Mg$_4$Al$_3$ intermetallic (space group P6/mmm) by r2SCAN meta-GGA -> net spin moment 0.0 μB/atom